Calculated properties

crystal & theory & remark & reaction energy relative to isolated adsorbed species, without coadsorbate interactions [eV] \\
\hline
surface reaction H2O_ads + Cl_ads → HCl_ads + OH_ads on Si-terminated NbSi2(10-12) & optB88-vdW//rev-vdW-DF2 & not checked against measurements & 0.37 \\